First-principles data

Ag<sub>2</sub>ScAlTe<sub>4</sub> (I-4) was studied in r2SCAN and r2SCAN+rVV10 (remark: signs depend on the cell's orientation), where its electrons' part of the Pockels coefficient (r41) equals -5.38 pm/V, its electrons' part of the Pockels coefficient (r63) equals -5.36 pm/V, its electrons' part of the Pockels coefficient (r13) equals 0.39 pm/V and its electrons' part of the Pockels coefficient (r51) equals 0.39 pm/V.